DFT (PBE) gives Al3Fe3O4Te4 [R3m] a density of states within about 0.4 eV of the Fermi level of 0.479 states/eV per atom, a spin polarisation near the Fermi level of -34.08 % and a largest spin moment on one atom of 3.041 μB.
HSE06@PBE gives Al2CaHfO6 [R32] (under an applied pressure of 5 GPa) a calculated smallest direct gap of 5.914 eV.